Formula & Case & Theory & Remark & Result \\
\hline
substrate-free Hf₀.₅Zr₀.₅O₂ film with a thickness of 5 cation layers, cut parallel to the (110) plane of the polar Pca21 crystal & Ps along c, interleaved Hf and Zr atomic layers, nothing adsorbed & r²SCAN+rVV10 & not checked against measurements & polar displacement at the film center normalized to the bulk value (along the bulk polar direction) 97 %; size of the in-plane polar shift between the cation and anion sublattices in the middle of the film 0.283 Å; magnitude of the out-of-plane cation–anion polar displacement at the film center 0.008 Å \\
substrate-free ZrO₂ film with a thickness of 8 cation layers, cut parallel to the (011) plane of the polar Pca21 crystal & c as the polar axis, O exchanged for F on the negative surface and F⁻ adsorbed on the positive surface, 3 of each per 1×2 cell of area 76 Å² & r²SCAN+rVV10 & not checked against measurements; it may have no barrier to the lower form; only metastable & polar displacement at the film center normalized to the bulk value (along the bulk polar direction) 141 %; size of the in-plane polar shift between the cation and anion sublattices in the middle of the film 0.275 Å; polar displacement Δz (cation minus anion) in the central layers of the slab, toward the positive surface 0.303 Å \\
substrate-free HfO₂ film with a thickness of 8 cation layers, cut parallel to the (011) plane of the polar Pca21 crystal & polarization along c, HF adsorbed on both sides, 1 per side per 37 Å² surface cell & r²SCAN+rVV10 & not checked against measurements; it may have no barrier to the lower form; only metastable & polar displacement at the film center normalized to the bulk value (along the bulk polar direction) 67 %; size of the in-plane polar shift between the cation and anion sublattices in the middle of the film 0.200 Å; polar displacement Δz (cation minus anion) in the central layers of the slab, toward the positive surface 0.072 Å \\